First-principles data

compound; space group; system; theory; remark; vacancy-induced change in total magnetic moment [μ_B]
Ti2Ge; P63/mmc; neutral Ti vacancy; r²SCAN; -; 0.19
B2 iron rhodium; Pm-3m; neutral V_Fe defect; r²SCAN; -; -2.82
Mo3(P2O7)2; P-1; neutral V_Mo defect; r²SCAN+U; -; 2
Na3HgRu4O12 (sodium mercury ruthenium oxide); R3; neutral V_O defect; r²SCAN; -; -0.55
CsCuWTe4 (cesium copper tungsten telluride); I-4; neutral V_Cu defect; r²SCAN+rVV10; -; 0.00
SmAgTe2 (samarium silver telluride); Pnma; neutral V_Te defect; r²SCAN+rVV10; 4f moments left out; 0.00
Be49C17N10; Cm; neutral V_N defect; r²SCAN; -; 0.00
Zr7RhCdIn intermetallic; P4/mmm; neutral V_In defect; r²SCAN; -; 3.47